DFT results

compound; system; functional; remark; initial-state In 1s binding-energy shift (relative to its element's mean in the defect-free film) [eV]; initial-state In 1s binding-energy shift (relative to the same atom without the defect) [eV]
glassy InGaZnO₄; "In atom (with a share of the trapped electrons; neighbours O at 2.09, 2.15, 2.19 and 2.45 Å; nearest metal Zn at 2.65 Å; 1.82 Å from the defect) at an O vacancy holding one H (charge -1; as H on metal; the missing O was bonded to 2 In, 1 Ga and 1 Zn; nearest metals In at 1.8 Å, Zn at 1.9 Å, Ga at 2.3 Å, In at 2.6 Å and Zn at 3.0 Å)"; r²SCAN; "not checked against measurements; a learned potential made the glass; it may ionize in a larger cell; metals trap two of the electrons, and in HSE06 such forms are almost never as stable as charge +1; without the cell's charged background, about 0.2 eV higher per unit of positive charge; with the core hole its sign may differ"; -0.54; -0.14
amorphous In-Ga-Zn oxide (In:Ga:Zn = 3:1:1); "In atom (bonded to 5 O; 2.98 Å from the defect) at interstitial H (charge -1; as a hydroxyl; nearest metals In at 2.4 Å, In at 2.7 Å, In at 2.7 Å, In at 3.0 Å and Ga at 3.2 Å)"; r²SCAN; "not checked against measurements; a learned potential made the glass; the structure isn't a minimum in HSE06; it may ionize in a larger cell; metals trap two of the electrons, and in HSE06 such forms are almost never as stable as charge +1; without the cell's charged background, about 0.2 eV higher per unit of positive charge; with the core hole its sign may differ"; -0.09; 0.11
a-In-Ga-O (cation ratio In:Ga = 1:2); "In atom (bonded to 6 O; 3.34 Å from the defect) at an O vacancy (charge +2; the missing O was bonded to 1 In and 2 Ga; nearest metals Ga at 2.1 Å, Ga at 2.2 Å, In at 2.9 Å, In at 3.3 Å and Ga at 3.4 Å)"; r²SCAN; "not checked against measurements; a learned potential made the glass; without the cell's charged background, about 0.2 eV higher per unit of positive charge; with the core hole its sign may differ"; 0.61; 0.56
amorphous In-Zn oxide (In:Zn = 1:1); "In atom (bonded to 5 O; 3.23 Å from the defect) at interstitial H (charge -1; as a hydroxyl; nearest metals Zn at 2.5 Å, Zn at 2.6 Å, Zn at 2.7 Å, In at 2.9 Å and Zn at 3.2 Å)"; r²SCAN; "not checked against measurements; a learned potential made the glass; it may ionize in a larger cell; metals trap two of the electrons, and in HSE06 such forms are almost never as stable as charge +1; without the cell's charged background, about 0.2 eV higher per unit of positive charge; with the core hole its sign may differ"; 0.00; 0.02
a-In-Zn-O (cation ratio In:Zn = 5:1); "In atom (bonded to 5 O; 3.55 Å from the defect) at an O vacancy (charge +2; the missing O was bonded to 1 In and 2 Zn; nearest metals Zn at 2.0 Å, Zn at 2.1 Å, In at 2.3 Å, Zn at 3.2 Å and In at 3.6 Å)"; r²SCAN; "not checked against measurements; a learned potential made the glass; without the cell's charged background, about 0.2 eV higher per unit of positive charge; with the core hole its sign may differ"; 0.23; 0.06
a-In-Ga-O (cation ratio In:Ga = 2:1); "In atom (bonded to 5 O; 3.65 Å from the defect) at an O vacancy (charge 0; the missing O was bonded to 2 In and 1 Ga; nearest metals In at 1.7 Å, Ga at 1.9 Å, In at 2.4 Å, In at 3.4 Å and In at 3.4 Å)"; r²SCAN; "not checked against measurements; a learned potential made the glass; it may ionize in a larger cell; with the core hole its sign may differ"; -0.02; -0.03